Calculated properties

SCAN run on Sc2In3AlN6 (P31m) (remark: doubtful: it includes the strain energy of another functional's geometry) finished: energy of formation = -0.94 eV per atom
sX-LDA run on double perovskite Ba2NiOsO6, S_{O}, 1 in 24 (remark: doubtful) finished: net spin moment of the cell = 12 μB, largest spin moment on one atom = 2.194 μB